Calculated properties

With r²SCAN on HSE06 geometries, we obtain for N on O's site next to interstitial F in α-quartz SiO2 (P3221) (charge -1, spin 1/2, about C1 symmetry, nucleus: O with 2 Si at 1.61 Å, 3.35 Å from the atom with the most spin) (remark: in a test radical the isotropic part was over 25% off the all-electron value) an isotropic part of the ¹⁷O hyperfine tensor of -2.90 MHz and an anisotropic ¹⁷O hyperfine coupling constant b (A∥ = a + 2b) of -0.85 MHz.
With hybrid DFT (HSE06), we obtain for an interstitial iron atom in α-alumina (R-3c) (charge +3, spin 1/2, about Ci symmetry, nucleus: O with 1 Fe at 1.89 Å and 4 Al at 1.90 to 2.14 Å, 1.89 Å from the atom with the most spin, mean of 2 alike) an isotropic part of the ¹⁷O hyperfine tensor of -0.79 MHz, an anisotropic ¹⁷O hyperfine coupling constant b (A∥ = a + 2b) of -2.67 MHz, a spin density integrated over the atom's Voronoi cell of -0.003 electrons and a local p-channel spin population (PAW-sphere projection) of -0.005 electrons.
Calculations on hafnium-site indium in monoclinic hafnium oxide (charge +1, spin 1, about C1 symmetry, nucleus: O with 2 Hf at 2.07 to 2.10 Å and 1 In at 2.08 Å, 2.77 Å from the atom with the most spin) with r²SCAN on HSE06 geometries (remark: a lower, rearranged state exists; in a test radical the isotropic part was over 25% off the all-electron value) yield an isotropic part of the ¹⁷O hyperfine tensor of -8.77 MHz and an anisotropic ¹⁷O hyperfine coupling constant b (A∥ = a + 2b) of -4.25 MHz.
Calculations on N on O's site in HfZrO4 (Pc) (polar orthorhombic phase, Hf and Zr in alternate (001) planes, charge +2, spin 1/2, on the O site with 2 Hf and 1 Zr at a mean 2.11 Å, about C1 symmetry, nucleus: O with 1 N at 1.38 Å, 2 Hf at 2.21 to 2.29 Å and 1 Zr at 2.45 Å, 1.38 Å from the atom with the most spin) with DD-PBE0 on HSE06 geometries yield an isotropic part of the ¹⁷O hyperfine tensor of -11.8 MHz, an anisotropic ¹⁷O hyperfine coupling constant b (A∥ = a + 2b) of -25.5 MHz, a ¹⁷O nuclear quadrupole coupling e²Qq/h of -11.1 MHz and a spin density integrated over the atom's Voronoi cell of 0.140 electrons.